formula & case & method & remark & ¹⁷O C_Q [MHz] \\
\hline
a-InGaZnO₄ obtained at a quenching rate of 3 K ps⁻¹ & O atom (bonded to 3 In and 1 Ga; 3.34 Å from the defect) at interstitial H (charge +1; as a hydroxyl; nearest metals Zn at 2.4 Å, Zn at 2.5 Å, In at 2.6 Å, In at 2.8 Å and Ga at 3.3 Å) & HSE06 on r²SCAN geometries & such values missed their lab check; a learned potential made the glass & 3.02 \\